Computed values

Task: estimate the PBE0-D3(BJ)//ωB97X-D3(BJ) result for dissociative electron attachment to gas-phase PH yielding H⁻ and P (remark: not checked against measurements).
Answer: thermodynamic threshold (T = 0 K) 2.47 eV